{"compound": "O3 on α-cristobalite SiO2(101) with 4.9 OCH3/nm²", "system": "molecular adsorbate, areal density 0.61 nm⁻²", "method": "rev-vdW-DF2//r²SCAN+rVV10", "remark": "not checked against measurements; at best metastable, as a reacted form is lower in r2SCAN+rVV10", "adsorption energy (negative if bound) [eV]": -0.14}
{"compound": "Si(OEt)4 adsorbed on aminated monoclinic HfO2(001), with 3.8 bridging NH2 and 3.8 bridging OH per nm²", "system": "molecular adsorbate, areal density 0.95 nm⁻²", "method": "r²SCAN+rVV10", "remark": "not checked against measurements; the surface is metastable, as it has a lower form", "adsorption energy (negative if bound) [eV]": -1.46}